{"formula": "SrMgGe", "sg": "Pnma", "case": "(101) surface, ending in SrGe over Sr", "xc": "DFT (r2SCAN)", "outward displacement of the outermost Ge atoms relative to the slab centre [Å]": -0.15, "outward displacement of the outermost Sr atoms relative to the slab centre [Å]": 0.17}
{"formula": "LaSc3(BO3)4", "sg": "C2/c, No. 15", "case": "(11-1) surface, terminated by 3 O over ScO, from the bulk band edges", "xc": "DFT (r2SCAN)", "ionization energy [eV]": 6.95}
{"formula": "SnGe2O6", "sg": "C2/c", "case": "(11-1) surface, ending in O over Ge, from the bulk band edges", "xc": "hybrid DFT (HSE06)", "conduction band minimum below the vacuum level [eV]": 5.61}
{"formula": "ScNiAl2", "sg": "Cmcm, No. 63", "case": "(001) surface, terminated by Al over ScNi", "xc": "DFT (r2SCAN)", "outward displacement of the outermost Al atoms relative to the slab centre [Å]": -0.09}
{"formula": "orthorhombic Sr2SiO4", "case": "(100) surface, terminated by a half layer of Sr2O2 over Sr, O, 2 O, Si, Si, 2 O, O, Sr and Sr2O2, from the bulk band edges", "xc": "hybrid DFT (HSE06)", "conduction band minimum below the vacuum level [eV]": -1.10}
{"formula": "AcTeI", "sg": "Pmmn, No. 59", "xc": "r2SCAN+rVV10", "geometric thickness of one layer (without vdW radii) [Å]": 7.28, "bulk interlayer spacing [Å]": 8.76, "minimum interatomic separation between neighbouring layers [Å]": 4.27}
{"formula": "zincblende SiGe", "sg": "F-43m, No. 216", "case": "P dopant on a Si site paired with a P dopant on a Si site, modeled as an ordered alloy", "xc": "hybrid DFT (HSE06)", "remark": "P_Si–P_Si(0) can rearrange into a lower defect; P_Si–P_Si can rearrange into a lower defect; at or just beyond a band edge in HSE06", "(+1/0) defect level above the top of the valence band [eV]": 1.12, "(+1/0) defect level below the bottom of the conduction band [eV]": -0.02}
{"formula": "Zr6NiBi2", "sg": "P-62m", "case": "(0001) surface, ending in Zr3Bi2 over Zr3Ni", "xc": "DFT (r2SCAN)", "workfunction [eV]": 3.88}